{"compound": "gaseous SnCl4(py)", "system": "name: tetrachloro(pyridine)tin", "method": "binary-encounter-Bethe (BEB) theory on Hartree-Fock orbitals with an ωB97M-V threshold", "remark": "this method missed its lab check", "peak total electron-impact ionization cross section [Å²]": 26.7}